* amorphous SiO2 with 4.1 OH per nm², band of the Si-O stretch of O bonded to Hf and Si (one mode per cell) at the reacting site before the step O-H* + O-Hf(OH)3* → (O)2Hf(OH)2* + H2O (earlier: HfCl4 binds at O-H and loses Cl as HCl, then H2O replaces the grafted group's Cl with OH, releasing HCl (three times)), 1.5 nm² cell: DFT (PBEsol) (remark: not checked against measurements; one small patch, and a learned potential made the glass) per-cell infrared absorption intensity for light polarized normal to the surface 230 km/mol
* amorphous InGaZnO4 with a surface OH density of 6.9 nm⁻², band of the bend of OH bonded to Ga (the higher in wavenumber of 2 such; one mode per cell) at the reacting site before the step O-H* + Si(OEt)4 → O-Si(OEt)3* + EtOH, 1.2 nm² cell: DFT (PBEsol) (remark: not checked against measurements; one small patch, and a learned potential made the glass) per-cell infrared absorption intensity for light polarized normal to the surface 21 km/mol
* otherwise H-passivated (110) surface of Si, band of the bend of GeH bonded to Ge and two Si (mixed with the wag of AsH2 bonded to Ge; 2 modes per cell) at the reacting site after the step AsH3(g) → AsH2* + H* (at two bonded surface atoms (bare Ge and bare Ge)), 1.3 nm² cell: DFT (PBEsol) (remark: not checked against measurements; the product may have lower forms) per-cell infrared absorption intensity for light polarized normal to the surface 5.2 km/mol
* (0001) face of beta-Si3N4 carrying 6.0 NH2 sites and 6.0 NH sites per nm², band of the bend of NH bonded to Hf and Si (one mode per cell) at the reacting site after the step N-H* + N-Hf(NH2)3* → (N)2Hf(NH2)2* + NH3 (earlier: HfCl4 binds at N-H and loses Cl as HCl, then NH3 replaces the grafted group's Cl with NH2, releasing HCl (three times)), 1.5 nm² cell: DFT (PBEsol) (remark: not checked against measurements; the product may have lower forms; rough, from few k-points) in-plane infrared intensity I_x + I_y per cell 350 km/mol
* hydroxylated (-111) face of monoclinic-phase HfO2 with singly coordinated OH at 2.3 nm⁻² and bridging OH at 2.3 nm⁻², band of the symmetric Hf-O stretch of OH bonded to two Hf (mixed with the bend of OH bonded to two Hf; Hf-O stretch of OH bonded to two Hf; 2 modes per cell) at the reacting site after the step O-H* + HfCl4 → O-HfCl3* + HCl, 1.3 nm² cell: r2SCAN+rVV10 (remark: not checked against measurements; the product may have lower forms; less sure, as it couples to atoms that were held) per-cell infrared absorption intensity for light polarized normal to the surface 23 km/mol
* TiN(111) with the next N layer sites fully taken by O and one third of the O capped with H, band of the antisymmetric Ti-O stretch of O bonded to Mo and three Ti (one mode per cell) at the reacting site after the step O-H* + MoO2Cl2 → O-MoO2Cl* + HCl, 0.9 nm² cell: r2SCAN+rVV10 (remark: not checked against measurements; an idealized termination; the product may have lower forms) per-cell infrared absorption intensity for light polarized normal to the surface 1.7 km/mol
* pristine Rh(111) slab, band of the torsion of CH3 bonded to two Rh (one mode per cell) at the reacting site after the step AlMe3 → AlMe2* + Me*, 1.0 nm² cell: DFT (PBEsol) (remark: not checked against measurements; the product may have lower forms) per-cell infrared absorption intensity for light polarized normal to the surface 0.0 km/mol
* pristine Mo(110) slab, band of the N-H stretch of NH bonded to C and two Mo (one mode per cell) at the reacting site after the step aniline → NHPh* + H* (aniline dissociates at a bond to H), 1.1 nm² cell: r2SCAN+rVV10 (remark: not checked against measurements; the product may have lower forms) per-cell infrared absorption intensity for light polarized normal to the surface 0.7 km/mol
* OH-terminated 4H-SiC(0001) (one OH per surface Si atom), band of the bend of OH bonded to Hf and Si (2 modes per cell) at the reacting site after the step O-H* + HfCl4 → O-HfCl3* + HCl, 1.0 nm² cell: DFT (PBEsol) (remark: not checked against measurements; an idealized termination; the product may have lower forms; rough, from few k-points) in-plane infrared intensity I_x + I_y per cell 600 km/mol
* bare Ru(0001), band of the Mo-O stretch of O bonded to Mo and Ru (one mode per cell) at the reacting site after the step MoO2Cl* → MoO2* + Cl* (earlier: MoO2Cl2 dissociates at its bond to Cl), 1.0 nm² cell: rev-vdW-DF2 (remark: not checked against measurements; the product may have lower forms) per-cell infrared absorption intensity for light polarized normal to the surface 0.1 km/mol
* hydroxylated m-ZrO2(001) with 7.5 bridging OH/nm², band of the symmetric Mo-O stretch of O bonded to Mo and two Zr (mixed with the skeletal bend at Zr bonded to seven O; skeletal bend at Zr bonded to six O; one mode per cell) at the reacting site after the step O-H* + MoO2Cl2 → O-MoO2Cl* + HCl, 1.1 nm² cell: DFT (PBEsol) (remark: not checked against measurements; the product may have lower forms; less sure, as it couples to atoms that were held; rough, from few k-points) in-plane infrared intensity I_x + I_y per cell 430 km/mol
* Ge(100)-p(2×2) (clean, buckled dimers), band of the C-H stretch of CH3 bonded to N (the 3rd highest in wavenumber of 3 such; one mode per cell) at the reacting site after the step Hf(NMe2)4 → Hf(NMe2)3* + NMe2*, 1.3 nm² cell: DFT (PBEsol) (remark: not checked against measurements; another conformer than in r2SCAN+rVV10; the product may have lower forms) per-cell infrared absorption intensity for light polarized normal to the surface 0.4 km/mol
* hydroxylated α-Al2O3(0001), with 15.3 bridging OH per nm², band of the O-H stretch of weakly hydrogen-bonded OH bonded to two Al (the lower in wavenumber of 2 such; one mode per cell) at the reacting site before the step O-SiMe3* + TiCl4 → O-TiCl3* + SiMe3Cl (earlier: SiMe3(NMe2) binds at O-H and loses NMe2 as HNMe2), 1.4 nm² cell: DFT (PBEsol) (remark: not checked against measurements; rough, from few k-points) in-plane infrared intensity I_x + I_y per cell 47 km/mol
* bare Ir(111), band of the rock of CH3 bonded to N (mixed with the antisymmetric deformation of CH3 bonded to N; the highest in wavenumber of 3 such; 4 modes per cell) at the reacting site after the step Ti(NMe2)4 → Ti(NMe2)3* + NMe2*, 1.0 nm² cell: r2SCAN+rVV10 (remark: not checked against measurements; the product may have lower forms) per-cell infrared absorption intensity for light polarized normal to the surface 8.0 km/mol
* H2S/zb-ZnS(110) (one molecule per top-layer Zn, 1/3 dissociated into SH and H), band of the rock of SH2 bonded to Zn (mixed with the wag of SH2 bonded to Zn; the higher in wavenumber of 2 such; one mode per cell) at the reacting site after the step S-H* + MoO2Cl2 → S-MoO2Cl* + HCl, 1.2 nm² cell: r2SCAN+rVV10 (remark: not checked against measurements; the product may have lower forms) per-cell infrared absorption intensity for light polarized normal to the surface 0.1 km/mol